cobalt monosilicide [P213, #198], self-supporting film (orientation (111), thickness 0.51 nm), asymmetric slab of 8 atomic layers, Co-terminated top surface cut 0.71 Å above the next Si layer by PBEsol on rescaled r²SCAN geometries (remark: a lower magnetic state may have been missed; functionals differ widely on its moments) => density of states at the Fermi level 0.954 states/(eV atom)
fluorine substituting for oxygen in amorphous indium gallium zinc oxide (In:Ga:Zn = 3:2:1), O position with first-shell Ga at 1.88, 1.89 Å and In at 2.25, 2.29 Å in the undefected host, EF at the CB minimum, (1/2)F2 and (1/2)O2 as energy references by r2SCAN (remark: a learned potential made the glass; not checked against measurements; one site in one model; includes a lasting rearrangement of the glass) => E^f (q = -1) 0.94 eV
scission of the Si-N bond of Si(NH2)2F-NHSiH3 (a Si3N4 model cluster) by OH⁻ in aqueous solution, associative pathway, 4 additional explicit waters, etchant concentration 1 mol/L by LC-ωPBE-D3(BJ)/SMD//B3LYP-D4 (remark: this method missed its lab check) => relative Gibbs energy of the pre-reactive complex (25 °C, separated reactants as zero) 26.4 kJ/mol, ΔG of TS1 for Si-O bond formation at 25 °C with respect to the separate reactants 57.4 kJ/mol, relative free energy ΔG of the adduct IM1 at 25 °C (separated reactants taken as zero) -12.2 kJ/mol, relative Gibbs energy of TS2 (hydrogen transfer, 25 °C, separated reactants as zero) 23.0 kJ/mol, relative Gibbs energy of the adduct INT2 (25 °C, separated reactants as zero) 23.1 kJ/mol, Gibbs free energy change from the separated reactants to the product complex at 25 °C -27.6 kJ/mol
alpha-aluminium oxide, Ga–O defect pair (Ga(Al)–O(i)), charge 0, C1 symmetry, local vibrational mode: the only one, mainly a stretch of O-O by r2SCAN (remark: its lab check passed, but had no case like this) => harmonic vibrational wavenumber 1027 cm-1, harmonic wavenumber after ¹⁶O → ¹⁸O isotopic substitution of the defect's oxygen 998 cm-1, ω_harm (¹⁶O → ¹⁸O at an O 1.46 Å from the defect O) 1000 cm-1